First-principles data

According to r2SCAN+rVV10, a ferroelectric o-phase (Pca21) Hf0.5Zr0.5O2 (001) layer between two grounded Ti-terminated TiN (111) contacts (8 cation planes, ordered alloy model, TiN in the rock-salt structure strained to fit the film, abrupt interfaces with a single polar domain, P counted from cubic fluorite, top-interface first electrode plane with its metal swapped for Ru, polarized toward the top interface) (remark: not checked against measurements; the reference film became distorted at an interface) has a shift in the top-interface electron SBH from the unmodified interface's of 2.29 eV.